First-principles data

| compound | symmetry | case | method | remark | result |
|---|---|---|---|---|---|
| C3H20N4O10 | Fmm2 | under 1 GPa pressure | r2SCAN+D3(BJ)-ATM | doubtful | hole mass (harmonic mean over directions) 5.863 m_e |
| intermetallic Ni9AuSn2 | P-3m1 | - | DFT-PBEsol | - | density of states within about 0.4 eV of the Fermi level 1.237 states/eV per atom |
| intermetallic Rh2Pt7 | Fmmm | - | DFT-r2SCAN | - | volume 14.9 Å³/atom |
| lanthanum cobalt bismuth antimonide La4CoBiSb | Amm2 | [100] axis strained uniaxially by +1.5% | DFT-PBEsol | - | density of states within about 0.2 eV of the Fermi level 0.749 states/eV per atom; energy relative to the unstrained cell 2.029 meV/atom; uniaxial stress, positive in tension 1.410 GPa |